Simulation summary

Compound & Case & Theory & Average distance from bismuth to the coordinated amino nitrogen [Å] & Average Bi–O distance to the coordinated water molecules [Å] & Total number of HBs donated to the outer solvating waters & Number of hydrogen bonds donated to the solute by outer-shell water molecules \\
\hline
aqueous [Bi(C$_{2}$H$_{8}$N$_{2}$)$_{2}$(H$_{2}$O)$_{4}$]³⁺ ion & dodecahedral, singlet, ligand bound by 4 amine N; ligand, in any protonation state: ethylenediamine & B3LYP-D4/C-PCM with 12 explicit outer waters & 2.474 & 2.774 & 9 & 3 \\